Calculated properties

TcCrBiSrO6 (space group R3) by DFT-r2SCAN → max. atomic moment 2.30 μB, magnetization 0.00 T, energy of the lowest non-ferromagnetic order relative to the ferromagnetic state -108 meV per magnetic atom
Rb2GeIr3O12 (space group R-3m) by DFT-r2SCAN → max. atomic moment 0.68 μB, magnetization 0.00 T, abs(P(E_F)) 0.00 %, energy of the lowest non-ferromagnetic order relative to the ferromagnetic state -19 meV per magnetic atom
In4Fe3MnO12 (space group Pmmn) by r2SCAN+U → max. atomic moment 3.86 μB, magnetization 0.00 T, energy of the lowest non-ferromagnetic order relative to the ferromagnetic state -181 meV per magnetic atom
CeCuCl6 (space group P2/c) by r2SCAN+U → max. atomic moment 0.53 μB, magnetization 0.00 T, energy of the lowest non-ferromagnetic order relative to the ferromagnetic state -28.6 meV per magnetic atom